Calculated properties

1. diamond cubic silicon, (H_i + Al_Si) complex, defect charge 0, Cs point symmetry: HSE06 at r²SCAN's lattice H-Si bond distance at the defect in the 64-site cell with one k-point 1.523 Å, Al-H bond distance at the defect in the 64-site cell with one k-point 1.699 Å
2. HfSiO4 (space group I41/amd), Si on Hf's site next to interstitial H, charge -1, C1 symmetry: RPBE at r²SCAN's lattice d(H–Si) at the defect 1.400 Å